First-principles data

## amorphous InGaZnO_x (In/Ga/Zn molar ratio 3/1/2), O atom (neighbours Zn at 2.04 Å (which has 4 O), In at 2.07 Å (6 O), In at 2.24 Å (5 O), In at 2.29 Å (5 O); 2.71 Å from the defect) at an O vacancy (charge 0; the missing O was bonded to 3 In; nearest metals In at 1.3 Å, In at 1.9 Å, In at 2.6 Å, In at 3.6 Å and Zn at 3.8 Å), 1 eV broadening, energies calibrated against the measured ZnO peak
r2SCAN with half a core hole results
remark: not checked against measurements; a learned potential made the glass
O K-edge XAS peak cross-section (1st of 3 peaks): 0.92 Mb
O K-edge absorption cross section at the 2nd of 3 peaks: 1.02 Mb
O K-edge XANES peak cross-section (peak 3 of 3): 0.52 Mb

## amorphous InGaZnO_x (In/Ga/Zn molar ratio 1/3/6), O atom (neighbours Zn at 1.95 Å (which has 4 O), Ga at 1.96 Å (3 O), Zn at 1.98 Å (4 O), In at 2.21 Å (5 O); 3.21 Å from the defect) at an O vacancy (charge 0; the missing O was bonded to 1 Ga and 2 Zn; nearest metals Zn at 1.3 Å, Ga at 1.6 Å, Ga at 2.8 Å, Zn at 2.9 Å and Zn at 3.4 Å), 1 eV broadening, energies calibrated against the measured ZnO peak
LAK with a full core hole on r2SCAN geometries results
remark: not checked against measurements; a learned potential made the glass
O K-edge XAS peak cross-section (1st of 2 peaks): 1.02 Mb
O K-edge absorption cross section at the 2nd of 2 peaks: 0.98 Mb

## amorphous Ga-Zn mixed oxide with a molar Ga-to-Zn ratio of 1:2, O atom (neighbours Ga at 1.87 Å (which has 4 O), Zn at 2.01 Å (4 O), Zn at 2.06 Å (4 O), Zn at 2.12 Å (5 O)), no defects, quench #4, broadening = 1 eV, energy calibrated to expt. ZnO peak
r2SCAN with half a core hole results
remark: not checked against measurements; a learned potential made the glass
O K-edge XAS peak cross-section (1st of 3 peaks): 1.41 Mb
O K-edge absorption cross section at the 2nd of 3 peaks: 0.71 Mb
O K-edge XANES peak cross-section (peak 3 of 3): 0.72 Mb

## amorphous InGaZnO_x (In/Ga/Zn molar ratio 3/2/1), O atom (neighbours In at 2.11 Å (which has 6 O), In at 2.16 Å (6 O), In at 2.21 Å (6 O), Zn at 2.22 Å (5 O)), no defects, quench #6, broadening = 1 eV, energy calibrated to expt. ZnO peak
r2SCAN with half a core hole results
remark: not checked against measurements; a learned potential made the glass
O K-edge XAS peak cross-section (1st of 4 peaks): 1.15 Mb
O K-edge absorption cross section at the 2nd of 4 peaks: 0.83 Mb
O K-edge XANES peak cross-section (peak 3 of 4): 0.84 Mb
peak absorption cross section σ<sub>peak</sub> at the oxygen K edge (4th peak out of 4): 0.84 Mb